First-principles data

Calculations on hexagonal TiTaInC (space group P-6m2, no. 187) with r2SCAN meta-GGA yield a ⟨V_Bader⟩(Ti) of 10.1 Å^3, a ⟨V_Bader⟩(Ta) of 14.7 Å^3, a ⟨V_Bader⟩(In) of 23.5 Å^3 and a ⟨V_Bader⟩(C) of 12.3 Å^3.
With HSE06 hybrid DFT, we obtain for monoclinic TlNiSbS3 (space group P21/m, no. 11) a theoretical E_gap of 0.8 eV.
With r2SCAN meta-GGA, we obtain for tetragonal Hf4PdAl (space group I422, no. 97) a ⟨V_Bader⟩(Hf) of 19.1 Å^3, a ⟨V_Bader⟩(Pd) of 24.4 Å^3 and a ⟨V_Bader⟩(Al) of 17.9 Å^3.
With r2SCAN meta-GGA, we obtain for tetragonal CoRh3Pt12 (space group P4/mmm, no. 123) an average QTAIM charge of Co of 0.78 e, an average QTAIM charge of Rh of 0.28 e and an average QTAIM charge of Pt of -0.13 e.
Calculations on trigonal LaScCu2Ge2 (space group P-3m1, no. 164) with r2SCAN meta-GGA yield a Sc NQCC (absolute value) of 0.910 MHz, a highest zero-field quadrupole resonance frequency of the Sc nuclei of 0.195 MHz, a principal EFG component V_zz at the Cu site of 3.93 ×10²¹ V/m², a quadrupole asymmetry parameter for copper of 0.00, a Cu NQCC (absolute value) of 20.9 MHz and a highest zero-field quadrupole resonance frequency of the Cu nuclei of 10.4 MHz.
With r²SCAN+U, we obtain for monoclinic Ba2FeV2O9 (space group P21/m, no. 11) an occupation n_2p per O atom of 4.9 and an occupied O 2p band center relative to the valence band maximum of -2.09 eV.
With r²SCAN+rVV10, we obtain for triclinic C13H15ClINO2 (space group P-1, no. 2) an average volume per atom of 10 Å³ per atom.
Calculations on monoclinic Ca5YTe6 (space group C2/m, no. 12) with r²SCAN+rVV10 yield an elastic modulus c44 of 39.1 GPa, an elastic modulus c55 of 38.8 GPa, an elastic modulus c66 of 29.8 GPa, an elastic modulus c15 of -12.9 GPa, an elastic modulus c25 of 13.2 GPa and an elastic modulus c35 of 0.1 GPa.
With r2SCAN meta-GGA, we obtain for tetragonal Sr2Pt4ZnSn3 (space group P-4m2, no. 115) an imaginary dielectric function ε_2 (interband only) at 0.5 eV of 83, an imaginary dielectric function ε_2 (interband only) at 0.75 eV of 50, an imaginary dielectric function ε_2 (interband only) at 1 eV of 32, an imaginary dielectric function ε_2 (interband only) at 1.25 eV of 19, an imaginary dielectric function ε_2 (interband only) at 1.5 eV of 16 and an imaginary dielectric function ε_2 (interband only) at 2 eV of 12.
With r²SCAN+rVV10, we obtain for orthorhombic Sn(SCN)F (space group Pnma, no. 62) a N NQCC (absolute value) of 0.849 MHz, a highest zero-field quadrupole resonance frequency of the N nuclei of 0.677 MHz, a principal EFG component V_zz at the S site of 19.8 ×10²¹ V/m², a quadrupole asymmetry parameter for sulfur of 0.02, a S NQCC (absolute value) of 33.2 MHz and a highest zero-field quadrupole resonance frequency of the S nuclei of 16.6 MHz.
With r²SCAN+rVV10, we obtain for hexagonal Y6AlSb2 (space group P-62m, no. 189) a NN Y–Al separation of 2.98 Å and a NN Y–Sb separation of 3.13 Å.
Calculations on tetragonal Li2U3O7(PO4)2 (space group I41/amd, no. 141) with r²SCAN shifted to the HSE06 gap + spin-orbit coupling yield a direct absorption edge (α = 1 μm⁻¹) of 4.22 eV, a theoretical energy difference ΔE (absorption onset minus band gap) of 0.11 eV, a direct absorption edge (α = 10 μm⁻¹) of 4.82 eV, a direct absorption coefficient at 589 nm of 0.00 per μm and a photovoltaic efficiency limit of a 0.5 μm film from direct optical transitions of 0.0 %.
Calculations on orthorhombic La4RhAu3 (space group Pmm2, no. 25) with r2SCAN meta-GGA yield a heat of formation of -0.9 eV per atom.
With r2SCAN meta-GGA, we obtain for LaCo2Zn (space group R-3m) a volume-normalised absorption cross-section of a small spherical particle in water over 400–700 nm of 18 μm²/μm³ and a volume-normalised absorption cross-section of a small spherical particle in water over 700–1350 nm of 4.1 μm²/μm³.
Calculations on orthorhombic YAlS3 (space group Ama2, no. 40) with HSE06 hybrid DFT yield a theoretical direct gap E_g^dir of 3.28 eV and a theoretical E_g^SOC of 3.27 eV.
With r²SCAN+rVV10, we obtain for triclinic C24H22CuN4O10S2 (space group P-1, no. 2) a heat of formation of -0.3 eV per atom.
With r²SCAN+rVV10, we obtain for cubic AgSc5Se8 (space group F-43m, no. 216) an incompressibility of 67 GPa.
With r²SCAN+rVV10, we obtain for triclinic C6H10N20O6 (space group P-1, no. 2) a heat of formation of 0.0 eV per atom.
Calculations on triclinic Se2O3F2 (space group P-1, no. 2) with r²SCAN + spin-orbit coupling yield a valence-band spin splitting Δ_v of 0.00 meV, a spin-splitting parameter α of the valence band of 0.00 eV Å, a conduction-electron spin splitting of 0.00 meV and a spin-splitting strength α in the conduction band of 0.00 eV Å.
With r2SCAN meta-GGA, we obtain for orthorhombic RhIn2Sn (space group Cmcm, no. 63) an imaginary dielectric function ε_2 (interband only) at 0.5 eV of 45, an imaginary dielectric function ε_2 (interband only) at 0.75 eV of 53, an imaginary dielectric function ε_2 (interband only) at 1 eV of 55, an imaginary dielectric function ε_2 (interband only) at 1.25 eV of 42, an imaginary dielectric function ε_2 (interband only) at 1.5 eV of 36 and an imaginary dielectric function ε_2 (interband only) at 2 eV of 26.
Calculations on orthorhombic Cu2AsO5 (space group Cmcm, no. 63) with r2SCAN meta-GGA yield an antiferromagnetic transition temperature of 152 K, a magnetic transition temperature (MFA) of 428 K and a T_CW of -30 K.
With r2SCAN meta-GGA, we obtain for tetragonal BaMnCoP2 (space group I-4m2, no. 119) a magnetization of 0.24 T and an electron spin polarisation at ε_F of 65 %.
Calculations on tetragonal CaLaAg4Si4 (space group P4/mmm, no. 123) with r2SCAN meta-GGA yield an imaginary dielectric function ε_2 (interband only) at 0.5 eV of 46, an imaginary dielectric function ε_2 (interband only) at 0.75 eV of 29, an imaginary dielectric function ε_2 (interband only) at 1 eV of 19, an imaginary dielectric function ε_2 (interband only) at 1.25 eV of 14, an imaginary dielectric function ε_2 (interband only) at 1.5 eV of 15 and an imaginary dielectric function ε_2 (interband only) at 2 eV of 14.
With r2SCAN meta-GGA, we obtain for orthorhombic titanium dioxide (TiO2) (space group Pbcn, no. 60) an occupation n_3d per Ti atom of 1.9, an occupied Ti 3d band center relative to the valence band maximum of -3.47 eV, an occupation n_2p per O atom of 4.9 and an occupied O 2p band center relative to the valence band maximum of -2.62 eV.